Simulation summary

Crystal  Space group  Theory  Electron-phonon coupling λ in r2SCAN
GaBe8Co  No. 166  linear response in r²SCAN  0.44